DFT results

According to r²SCAN, AlB2-type Ga2Dy (remark: 4f moments left out) has a total magnetic moment per atom of 0.00 μB per atom. At the r²SCAN level, PtRh2Mg4 [I4/mmm] shows a total magnetic moment per atom of 0.00 μB per atom. At the r²SCAN+D4 level, ThTeF2 [P2_1/m] shows a total magnetic moment per atom of 0.00 μB per atom. At the r²SCAN+rVV10 level, GaAuZr [P-6m2] shows a total magnetic moment per atom of 0.00 μB per atom. According to r²SCAN, Pt2OsHf [P-3m1] has a total magnetic moment per atom of 0.00 μB per atom. At the GGA-PBE level, Pd2Sc3Gd3Ge [P-62m] shows a total magnetic moment per atom of 2.63 μB per atom. At the r²SCAN level, NiSbAs [Pbca] shows a total magnetic moment per atom of 0.00 μB per atom. At the r²SCAN level, Ba3PbNd8Pd4O20 [P1] (remark: 4f moments left out) shows a total magnetic moment per atom of 0.00 μB per atom.